Simulation summary

1. cubic diamond (C), substitutional Ni impurity, charge +1, spin 1/2, about C2v symmetry, nucleus: C with 4 C at 1.52 to 1.55 Å, 3.91 Å from the atom with the most spin, mean of 2 alike: r2SCAN on HSE06 geometries net spin on the atom (in its Voronoi cell) 0.030 electrons
2. a-InGaZnO (In:Ga:Zn = 10:1:1), O atom (bonded to 2 In and 1 Ga; 3.31 Å from the defect) at an O vacancy with one H 2.3 Å away (charge -1; as H on metal; the missing O was bonded to 3 In; the metals nearest to the vacant site are In at 1.5 Å, In at 1.9 Å, In at 2.3 Å, In at 3.1 Å and In at 3.5 Å): DFT (r2SCAN) (remark: not checked against measurements; a learned potential made the glass; it may ionize in a larger cell; metals trap two of the electrons, and in HSE06 such forms are almost never as stable as charge +1; without the cell's charged background, about 0.2 eV higher per unit of positive charge; with the core hole its sign may differ) initial-state O 1s binding-energy shift (relative to its element's mean in the defect-free film) -0.24 eV, initial-state O 1s binding-energy shift (relative to the same atom without the defect) -0.14 eV
3. GaN, defect pair of substitutional Al on the Ga site and the Ga vacancy, charge -2, C1 symmetry, further mode above the host's phonon bands: the highest of 4, largest on an N with 3 Ga as neighbours: DFT (r2SCAN) harmonic wavenumber 782 cm-1
4. monoclinic ZrO₂ (space group P2₁/c, no. 14), substitutional Os on the Zr site, charge 0, spin 1, about C1 symmetry: DD-PBE0 on HSE06 geometries net spin on all the O atoms 0.45 electrons, net spin on all the Os atoms 1.51 electrons, net spin on all the Zr atoms 0.04 electrons
5. O vacancy near the interface of a-Al₂O₃ on ML MoS₂, 1.5 Å into the amorphous Al2O3 from interface 1, total charge +2, reaction: H in the O vacancy + H on a nearby anion → the vacancy + H2: r2SCAN+rVV10 + transition-state theory with a kT/h prefactor (remark: one path at one site in one model; may include a change elsewhere in the stack; not checked against measurements) log10 of the zero-point-corrected forward rate per second (at 125 °C) -3.8, log10 of the zero-point-corrected forward rate per second (at 400 °C) 3.3
6. zinc-blende SiGe (space group F-43m), Tc on Si's site, an ordered alloy, in its lowest form at each charge: DFT (r2SCAN) (remark: not checked against measurements) relaxation volume (charge +1, Fermi level at the valence band top) 4.7 Å³, relaxation volume (charge +1, Fermi level at the conduction band bottom) 1.9 Å³, slope of the formation energy with tensile biaxial strain in the (001) plane (charge +1, Fermi level at the valence band top) -32 meV/%, slope of the formation energy with tensile strain under uniaxial stress along [110] (charge +1, Fermi level at the valence band top) -15 meV/%
7. argutite (GeO₂), substitutional As on the Ge site, net spin 1 μB at charge 0 and 0 μB at charge -1: DFT (r2SCAN) (remark: one charge is never the lowest (negative U); one charge would lose its carrier to a band; from an extrapolated curve; such values missed their lab check) relaxation energy (charge -1, from the geometry of charge 0) 0.74 eV, Huang Rhys factor (charge -1, from the geometry of charge 0) 11
8. amorphous SiO2 with 4.1 OH per nm², etch step (*O)2SiF2 + SF4(g) → (*O)SiF3 + *OSF3 (SF4 breaking the Si-O back bond; once the site has reacted with 1 HF), at the Si that starts bonded to F at 1.57, F at 1.58, O at 1.59 and O at 1.61 Å, whose 1.61 Å bond breaks, 1.45 nm² cell: transition-state theory on rev-vdW-DF2//r2SCAN+rVV10 (remark: r2SCAN+rVV10 missed its lab check on barriers; a higher saddle may lie on the way; a lower path may exist; one patch of a glass that a learned potential made; one site of one small amorphous model; the surface is metastable, as it has a lower form) log10 of the rate of crossing the barrier in s⁻¹ (from the gas at 1 Torr, per free site, 25 °C) -1.7, log10 of the rate of crossing the barrier in s⁻¹ (from the gas at 1 Torr, per free site, 250 °C) -0.8, log10 of the rate of crossing the barrier in s⁻¹ (from the gas at 1 Torr, per free site, 600 °C) -0.1, log10 of the rate constant of crossing the barrier in s⁻¹ (from the adsorbed state, 25 °C) 0.6, log10 of the rate constant of crossing the barrier in s⁻¹ (from the adsorbed state, 250 °C) 5.1, log10 of the rate constant of crossing the barrier in s⁻¹ (from the adsorbed state, 600 °C) 7.5
9. InGaZnO₄ (space group P2/m, no. 10), defect pair of a Ga antisite on the Zn site and the In vacancy, with its cations ordered, on the In site with 6 O neighbours at a mean 2.19 Å, net spin 2 μB at charge 0 and 1 μB at charge -1: DD-r2SCAN (remark: one charge is never the lowest (negative U); the same atoms are lower as another defect) transition level above valence band (0/-1) 1.44 eV, transition level below conduction band (0/-1) 2.64 eV
10. monoclinic HfO2 (space group P21/c), Mg on Hf's site next to Ta on Hf's site, charge 0, spin 1/2, about C1 symmetry: r2SCAN on HSE06 geometries (remark: this charge is never the stable one) net spin on all the Hf atoms -0.03 electrons, net spin on all the Mg atoms 0.00 electrons, net spin on all the O atoms 1.04 electrons, net spin on all the Ta atoms 0.00 electrons
11. Rh (space group Fm3̄m, no. 225), [11̄0] step on the (110) surface, unreconstructed, one layer high, from the vicinal (7 7 -1) surface with terraces 13.2 Å wide: DFT (PBEsol) (remark: the same calculation in r2SCAN+rVV10 missed its lab check; not converged with the slab's thickness or the k-mesh) step formation energy per period 1 meV, step formation energy per length 0.6 meV/Å
12. bilayer of GaSe-type Ga2SeTe (Te-Ga-Ga-Se from the bottom) on ZrSe2 sliding from AbC AccA to AbC BaaB stacking, sites lettered from the bottom, anions in capitals, strained to a common lattice: r2SCAN+rVV10 (remark: not checked against measurements; rough, as the gap is nearly or fully closed; the shear stress is rough) peak interlayer shear stress (out of AbC AccA stacking) 362 MPa
13. Si, defect pair of a substitutional Zn impurity and an interstitial Li atom, charge 0, spin 1/2, about C1 symmetry, nucleus: Li with 1 Zn at 2.38 Å and 9 Si at 2.49 to 2.84 Å, part of the defect, 2.68 Å from the atom with the most spin: hybrid DFT (HSE06) (remark: probably depends on the cell's size) principal ⁷Li hyperfine value (smallest in size) -1.53 MHz, principal ⁷Li hyperfine value (middle in size) -2.40 MHz, principal ⁷Li hyperfine value (largest in size) -3.44 MHz
14. cyclo[C(CH₃)CH₂CH₂CHCH]* splitting into MeCpH* and H* on (100)-oriented Ir, MeCpH: 1-methylcyclopentadiene: harmonic transition-state theory on rev-vdW-DF2 (remark: this method missed its lab check on barriers) log10 of the forward rate constant in s⁻¹ (200 °C) 12.9, log10 of the forward rate constant in s⁻¹ (300 °C) 12.9, log10 of the forward rate constant in s⁻¹ (400 °C) 12.9, log10 of the backward rate constant in s⁻¹ (300 °C, per site at unit coverages) 4.5
15. β-Si₃N₄, substitutional Tc on the Si site, charge +2, spin 1/2, about Cs symmetry, nucleus: Tc with 4 N at 1.82 to 1.85 Å, part of the defect and with the most spin: DD-PBE0 on HSE06 geometries (remark: not checked against measurements) quadrupole coupling eQVzz/h of ⁹⁹Tc 14.9 MHz
16. TiB2 (space group P6/mmm), F trapped at a vacancy of Ti, F next to 1 B: r2SCAN+rVV10 on rescaled r2SCAN geometries (remark: not checked against measurements) binding energy of interstitial F to the vacancy (positive if they attract, without zero-point energy) 3.08 eV, binding energy of interstitial F to the vacancy (positive if they attract, with zero-point energy from r2SCAN) 3.11 eV